Calculations on ZrTa3Si2Ge2 (space group Fmmm, #69) with PET-OMAD-S (machine-learned potential) (remark: doubtful: the cell and its end members may not have kept one structure) yield an energy relative to the composition-weighted average of Zr2SiGe and Ta2SiGe in their Pmmm forms of 11.53 meV per atom.